DFT results

At the PBE level, P_O (site 1 of 3) in KLaTa2O6 (Cmmm) (substitution level 1/18) shows a DOS near EF (about ±0.4 eV) of 0.285 states/eV per atom.

At the PBE level, CoNiSi4 (P-1) shows a DOS near EF (about ±0.4 eV) of 0.186 states/eV per atom.

According to r²SCAN, a neutral Pb vacancy in Li2MgPb (Fm-3m) (32-atom cell) (remark: doubtful) has a DOS near EF (about ±0.4 eV) of 0.227 states/eV per atom.

According to r²SCAN, Ru11Pt (Pmm2) has a DOS near EF (about ±0.4 eV) of 0.869 states/eV per atom.

According to LDA, MoVS2Te2 (P3m1) has a DOS near EF (about ±0.4 eV) of 0.407 states/eV per atom, a spin polarisation of the electronic states near the Fermi level of -18.11 % and a largest local magnetic moment (spin contribution) of 0.578 Bohr magnetons.

According to PBE, Ge_Si (8-fold site) in BaIn4Si3 (P4/mmm) (16.7% Ge-doped) has a DOS near EF (about ±0.4 eV) of 0.485 states/eV per atom.

At the revTPSS level, Ni substituting for Ir in C15 CaIr2 (Fd-3m) (1 in 16) shows a DOS near EF (about ±0.4 eV) of 0.824 states/eV per atom.

At the r²SCAN level, Va_C[0] (next to 4 Ti and 2 V) in TiVC2 (P4/mmm) (supercell of 32 atoms) shows a DOS near EF (about ±0.4 eV) of 0.384 states/eV per atom.